Calculated properties

When a short-circuited Al(111)/wurtzite GaN(0001)/Al(111) capacitor (8 cation planes thick, fcc Al strained to fit the film, single domain) is calculated with r²SCAN+rVV10 (remark: the same calculation in HSE06 missed its lab check; an electrode reconstructed; an interface reacted; sensitive to the k-mesh; in GaN, electron barriers came out too high and hole barriers too low), the electron barrier height for polarization directed away from the interface is 0.64 eV, the Schottky barrier for electrons ΦBn (P toward the contact) is 0.82 eV, the hole Schottky barrier height with polarization pointing away from the interface is 1.69 eV and the hole injection barrier at the electrode to which the polarization points is 1.51 eV.
When a ferroelectric o-phase (Pca21) HfO2 (001) layer between two grounded W (110) contacts (t = 6 cation planes, W (bcc) strained to film, abrupt, single-domain, P relative to Fm-3m fluorite) is calculated with TASK on r²SCAN+rVV10 geometries (remark: the same calculation in HSE06 missed its lab check; the film is so thin that its interfaces distort its middle), the electron barrier height for polarization directed away from the interface is 2.38 eV, the Schottky barrier for electrons ΦBn (P toward the contact) is 2.67 eV, the hole Schottky barrier height with polarization pointing away from the interface is 3.52 eV and the hole injection barrier at the electrode to which the polarization points is 3.23 eV.
When a ferroelectric o-phase (Pca21) Hf0.5Zr0.5O2 (001) layer between two grounded Rh (111) contacts (8 cation layers thick, ordered alloy, fcc Rh strained to match the film, abrupt interfaces, single domain, polarization relative to cubic fluorite) is calculated with RPBE on r²SCAN+rVV10 geometries (remark: the same calculation in HSE06 missed its lab check; the electrode is strained by up to 5.4%), the electron barrier height for polarization directed away from the interface is 2.11 eV, the Schottky barrier for electrons ΦBn (P toward the contact) is 2.35 eV, the hole Schottky barrier height with polarization pointing away from the interface is 2.06 eV and the hole injection barrier at the electrode to which the polarization points is 1.82 eV.
When a ferroelectric o-phase (Pca21) Hf0.5Zr0.5O2 (001) layer between two grounded W (110) contacts (8 cation layers thick, ordered alloy, bcc W strained to match the film, abrupt single-domain model, polarization referenced to cubic fluorite, top interface with all outermost cations replaced by Al and 1/2 O removed per outermost cation, polarization pointing away from that interface) is calculated with TASK on r²SCAN+rVV10 geometries (remark: the same calculation in HSE06 missed its lab check), the electron barrier height for polarization directed away from the interface is 2.83 eV, the Schottky barrier for electrons ΦBn (P toward the contact) is 2.36 eV, the hole Schottky barrier height with polarization pointing away from the interface is 2.54 eV and the hole injection barrier at the electrode to which the polarization points is 3.01 eV.
We ran PBEsol with a finer k-mesh on r²SCAN+rVV10 geometries on t-BaTiO3(001) (space group P4mm) between TiC(001) electrodes in short circuit (16 cation planes thick, ending in TiO2 below and BaO above, rock-salt TiC strained to fit the film, abrupt single-domain model, polarized away from the top interface) (remark: the same calculation in HSE06 missed its lab check; the electrode is strained by up to 8.2%; sensitive to the k-mesh; carriers spilled into the film in r2SCAN+rVV10, so barriers and fields reflect a pinned band edge, not the interface) and found that its electron barrier height for polarization directed away from the interface is -0.08 eV, its Schottky barrier for electrons ΦBn (P toward the contact) is -0.13 eV, its hole Schottky barrier height with polarization pointing away from the interface is 1.90 eV and its hole injection barrier at the electrode to which the polarization points is 1.95 eV.
When an MFM capacitor at 0 V (ferroelectric: tetragonal P4mm BaTiO3 (001), both electrodes: Ag (001)) (film of 16 cation planes, TiO2 (bottom) and BaO (top) terminations, fcc Ag electrodes coherently strained to the film, sharp interfaces, monodomain, spontaneously switched from P down to P up) is calculated with r²SCAN+rVV10 (remark: the same calculation in HSE06 missed its lab check; carriers spilled into the film in r2SCAN+rVV10, so barriers and fields reflect a pinned band edge, not the interface), the electron barrier height for polarization directed away from the interface is -0.10 eV, the Schottky barrier for electrons ΦBn (P toward the contact) is -0.08 eV, the hole Schottky barrier height with polarization pointing away from the interface is 2.33 eV and the hole injection barrier at the electrode to which the polarization points is 2.30 eV.
We ran HSE06 band edges on the r²SCAN+rVV10 line-up on a shorted capacitor of wurtzite AlN (0001) between CoSi2(110) electrodes (8 cation planes thick, fluorite-type CoSi2 strained to fit the film, abrupt single-domain model) (remark: this method missed its lab check) and found that its electron barrier height for polarization directed away from the interface is 1.82 eV, its Schottky barrier for electrons ΦBn (P toward the contact) is 2.97 eV, its hole Schottky barrier height with polarization pointing away from the interface is 3.88 eV and its hole injection barrier at the electrode to which the polarization points is 2.73 eV.
We ran TASK on r²SCAN+rVV10 geometries on an MFM capacitor at 0 V (ferroelectric: tetragonal P4mm BaTiO3 (001), both electrodes: Pd (001)) (17 cation planes thick, ending in TiO2, fcc Pd strained to fit the film, abrupt single-domain model) (remark: the same calculation in HSE06 missed its lab check; carriers spilled into the film in r2SCAN+rVV10, so barriers and fields reflect a pinned band edge, not the interface) and found that its electron barrier height for polarization directed away from the interface is 0.53 eV, its Schottky barrier for electrons ΦBn (P toward the contact) is -0.25 eV, its hole Schottky barrier height with polarization pointing away from the interface is 2.07 eV and its hole injection barrier at the electrode to which the polarization points is 2.86 eV.
We ran spin-polarized r²SCAN+rVV10 on geometries relaxed without spin on t-BaTiO3(001) (space group P4mm) between Ru-terminated RuAl(001) electrodes in short circuit (16 cation planes thick, ending in TiO2 below and BaO above, CsCl-type RuAl strained to fit the film, abrupt single-domain model, polarized toward the top interface) (remark: the same calculation in HSE06 missed its lab check; the electrode is strained by up to 5.9%; carriers spilled into the film in r2SCAN+rVV10, so barriers and fields reflect a pinned band edge, not the interface) and found that its electron barrier height for polarization directed away from the interface is 0.55 eV, its Schottky barrier for electrons ΦBn (P toward the contact) is -0.15 eV, its hole Schottky barrier height with polarization pointing away from the interface is 1.65 eV and its hole injection barrier at the electrode to which the polarization points is 2.35 eV.
We ran RPBE on r²SCAN+rVV10 geometries on a wurtzite Al0.67Sc0.33N(0001) film sandwiched between Ti-terminated TiN(111) electrodes under short-circuit conditions (8 cation planes thick, ordered alloy with zigzag chains of the rarer cation, rock-salt TiN strained to fit the film, abrupt single-domain model, with 1/3 N removed for each outermost cation at its top interface, polarized toward the top interface) (remark: the same calculation in HSE06 missed its lab check; the electrode is strained by up to 5.6%) and found that its electron barrier height for polarization directed away from the interface is 0.54 eV, its Schottky barrier for electrons ΦBn (P toward the contact) is 0.51 eV, its hole Schottky barrier height with polarization pointing away from the interface is 2.40 eV and its hole injection barrier at the electrode to which the polarization points is 2.43 eV.
When a shorted capacitor of polar (Pca21) HfO2 (001) between C-ended TaC(111) electrodes (8 cation planes thick, rock-salt TaC strained to fit the film, single domain, polarization counted from cubic fluorite) is calculated with TASK on r²SCAN+rVV10 geometries (remark: the same calculation in HSE06 missed its lab check; an electrode reconstructed; an interface reacted), the electron barrier height for polarization directed away from the interface is 3.27 eV, the Schottky barrier for electrons ΦBn (P toward the contact) is 3.79 eV, the hole Schottky barrier height with polarization pointing away from the interface is 2.70 eV and the hole injection barrier at the electrode to which the polarization points is 2.18 eV.
We ran LDA on r²SCAN+rVV10 geometries on t-PbTiO3(001) (space group P4mm) between Co-terminated CoAl(001) electrodes in short circuit (17 cation-containing layers, TiO2 facing the electrodes, CoAl of CsCl type strained into registry with the film, atomically abrupt, monodomain) (remark: the same calculation in HSE06 missed its lab check; carriers spilled into the film in r2SCAN+rVV10, so barriers and fields reflect a pinned band edge, not the interface) and found that its electron barrier height for polarization directed away from the interface is 0.65 eV, its Schottky barrier for electrons ΦBn (P toward the contact) is -0.30 eV, its hole Schottky barrier height with polarization pointing away from the interface is 0.94 eV and its hole injection barrier at the electrode to which the polarization points is 1.90 eV.
When a ferroelectric o-phase (Pca21) Hf0.5Zr0.5O2 (001) layer between two grounded Mo (110) contacts (single-domain ordered alloy film of 8 cation planes, atomically sharp contacts to bcc molybdenum strained to match it, P with respect to cubic fluorite, 1/2 additional nitrogen per outermost cation at the upper contact, polarized toward that contact) is calculated with HSE06 band edges on the r²SCAN+rVV10 line-up (remark: this method missed its lab check), the electron barrier height for polarization directed away from the interface is 2.08 eV, the Schottky barrier for electrons ΦBn (P toward the contact) is 2.01 eV, the hole Schottky barrier height with polarization pointing away from the interface is 3.70 eV and the hole injection barrier at the electrode to which the polarization points is 3.77 eV.
When a ferroelectric o-phase (Pca21) Hf0.5Zr0.5O2 (111) layer between two grounded Ru (0001) contacts (d = 6 cation planes, ordered cation sublattice, hcp Ru strained to be commensurate with the film, one domain, abrupt junctions, P referred to cubic fluorite, added N to outermost cation ratio of 1/2 at the top junction, P↑ (toward the top)) is calculated with TASK on r²SCAN+rVV10 geometries (remark: the same calculation in HSE06 missed its lab check), the electron barrier height for polarization directed away from the interface is 2.24 eV, the Schottky barrier for electrons ΦBn (P toward the contact) is 2.56 eV, the hole Schottky barrier height with polarization pointing away from the interface is 3.09 eV and the hole injection barrier at the electrode to which the polarization points is 2.77 eV.
When a slab of Pca2_1 Hf0.5Zr0.5O2(001) in contact on both sides with the Si face of short-circuited CoSi2(001) electrodes (8 cation planes thick, ordered alloy, fluorite-type CoSi2 strained to fit the film, abrupt single-domain model, polarization counted from cubic fluorite, with 1 O removed for each outermost cation at its top interface, polarized toward the top interface) is calculated with TASK on r²SCAN+rVV10 geometries (remark: the same calculation in HSE06 missed its lab check; the electrode is strained by up to 5.1%), the electron barrier height for polarization directed away from the interface is 1.63 eV, the Schottky barrier for electrons ΦBn (P toward the contact) is 0.42 eV, the hole Schottky barrier height with polarization pointing away from the interface is 3.66 eV and the hole injection barrier at the electrode to which the polarization points is 4.87 eV.
When a shorted capacitor of tetragonal (P4mm) PbZr0.5Ti0.5O3 (001) between IrO2-ended SrIrO3(001) electrodes (17 cation planes thick, ending in PbO, ordered alloy, cubic perovskite SrIrO3 strained to fit the film, abrupt single-domain model) is calculated with LDA on r²SCAN+rVV10 geometries (remark: the same calculation in HSE06 missed its lab check; sensitive to spin), the electron barrier height for polarization directed away from the interface is 1.54 eV, the Schottky barrier for electrons ΦBn (P toward the contact) is 0.44 eV, the hole Schottky barrier height with polarization pointing away from the interface is 0.81 eV and the hole injection barrier at the electrode to which the polarization points is 1.91 eV.
When an MFM capacitor at 0 V (ferroelectric: tetragonal P4mm BaTiO3 (001), both electrodes: Pt (001)) (abrupt interfaces, fcc Pt metal strained to match a single-domain, TiO2-terminated film of 17 cation planes, biaxial film strain -2%) is calculated with PBEsol on r²SCAN+rVV10 geometries (remark: the same calculation in HSE06 missed its lab check; sensitive to the k-mesh; carriers spilled into the film in r2SCAN+rVV10, so barriers and fields reflect a pinned band edge, not the interface), the electron barrier height for polarization directed away from the interface is 0.39 eV, the Schottky barrier for electrons ΦBn (P toward the contact) is -0.27 eV, the hole Schottky barrier height with polarization pointing away from the interface is 1.46 eV and the hole injection barrier at the electrode to which the polarization points is 2.13 eV.
We ran PBEsol with a finer k-mesh on r²SCAN+rVV10 geometries on a shorted metal-ferroelectric-metal structure of Pca2_1 Hf0.5Zr0.5O2(001) with Ti-terminated TiN(111) as top and bottom electrodes (8 cation planes thick, ordered alloy, rock-salt TiN strained to fit the film, abrupt single-domain model, polarization counted from cubic fluorite, with 1/2 O removed for each outermost cation at its top interface, polarized away from the top interface) (remark: the same calculation in HSE06 missed its lab check; the film became distorted at an interface) and found that its electron barrier height for polarization directed away from the interface is 0.87 eV, its Schottky barrier for electrons ΦBn (P toward the contact) is 0.43 eV, its hole Schottky barrier height with polarization pointing away from the interface is 3.14 eV and its hole injection barrier at the electrode to which the polarization points is 3.58 eV.
We ran RPBE on r²SCAN+rVV10 geometries on a wurtzite GaN(0001) film sandwiched between C-terminated TiC(111) electrodes under short-circuit conditions (thickness 8 cation planes, NaCl-type TiC strained to the film, monodomain) (remark: the same calculation in HSE06 missed its lab check; an interface reacted; a band edge is near the Fermi level in r2SCAN+rVV10, so carriers may spill into the film; in GaN, electron barriers came out too high and hole barriers too low) and found that its electron barrier height for polarization directed away from the interface is 0.15 eV, its Schottky barrier for electrons ΦBn (P toward the contact) is 1.67 eV, its hole Schottky barrier height with polarization pointing away from the interface is 1.83 eV and its hole injection barrier at the electrode to which the polarization points is 0.31 eV.
When the MoN(0001)/w-AlN(0001)/MoN(0001) junction in short circuit with N termination of both electrodes (8 cation layers, NiAs-type MoN pseudomorphic to the film, single ferroelectric domain, abrupt junctions) is calculated with LDA on r²SCAN+rVV10 geometries (remark: the same calculation in HSE06 missed its lab check; an electrode reconstructed), the electron barrier height for polarization directed away from the interface is 2.77 eV, the Schottky barrier for electrons ΦBn (P toward the contact) is 3.46 eV, the hole Schottky barrier height with polarization pointing away from the interface is 1.57 eV and the hole injection barrier at the electrode to which the polarization points is 0.88 eV.
We ran TASK on r²SCAN+rVV10 geometries on ferroelectric t-BaTiO3(001) (space group P4mm) between O-terminated RuO2(110) electrodes in short circuit (11 cation planes thick, ending in TiO2, rutile RuO2 strained to fit the film, abrupt single-domain model) (remark: the same calculation in HSE06 missed its lab check; sensitive to spin) and found that its electron barrier height for polarization directed away from the interface is 1.27 eV, its Schottky barrier for electrons ΦBn (P toward the contact) is 1.26 eV, its hole Schottky barrier height with polarization pointing away from the interface is 1.31 eV and its hole injection barrier at the electrode to which the polarization points is 1.32 eV.
When a wurtzite Al0.75Sc0.25N(0001) film sandwiched between C-terminated TaC(111) electrodes under short-circuit conditions (ferroelectric: 8 cation layers, single domain, ordering: zigzag minority-cation chains, electrodes: rock-salt TaC strained to the ferroelectric, interfaces: abrupt) is calculated with HSE06 band edges on the r²SCAN+rVV10 line-up (remark: this method missed its lab check), the electron barrier height for polarization directed away from the interface is 2.45 eV, the Schottky barrier for electrons ΦBn (P toward the contact) is 3.21 eV, the hole Schottky barrier height with polarization pointing away from the interface is 2.70 eV and the hole injection barrier at the electrode to which the polarization points is 1.94 eV.
When a shorted metal-ferroelectric-metal structure of Pca2_1 Hf0.5Zr0.5O2(001) with Ti-terminated TiB2(0001) as top and bottom electrodes (8 cation layers, ordered cation arrangement, AlB2-type TiB2 pseudomorphic to the film, single ferroelectric domain, abrupt junctions, P relative to centrosymmetric cubic fluorite) is calculated with RPBE on r²SCAN+rVV10 geometries (remark: the same calculation in HSE06 missed its lab check; a band edge is near the Fermi level in r2SCAN+rVV10, so carriers may spill into the film), the electron barrier height for polarization directed away from the interface is 0.71 eV, the Schottky barrier for electrons ΦBn (P toward the contact) is 0.17 eV, the hole Schottky barrier height with polarization pointing away from the interface is 3.43 eV and the hole injection barrier at the electrode to which the polarization points is 3.97 eV.
We ran TASK on r²SCAN+rVV10 geometries on a ferroelectric o-phase (Pca21) HfO2 (111) layer between two grounded Ru (0001) contacts (6-cation-plane film, Ru (hcp) strained to match, abrupt contacts, single-domain state, P vs. cubic fluorite) (remark: the same calculation in HSE06 missed its lab check) and found that its electron barrier height for polarization directed away from the interface is 2.61 eV, its Schottky barrier for electrons ΦBn (P toward the contact) is 2.84 eV, its hole Schottky barrier height with polarization pointing away from the interface is 3.21 eV and its hole injection barrier at the electrode to which the polarization points is 2.98 eV.